Simulation summary

Crystal & Symmetry & System & Functional & Magnetic moment [μB/atom] \\
\hline
MnPPd & Pmmn & udud magnetic order & PBEsol & 0.0 \\
Ce$_{2}$S$_{2}$Te & P$\bar{3}$m1 & fixed Lu$_{2}$S$_{2}$Te cell & r2SCANh & 0.4 \\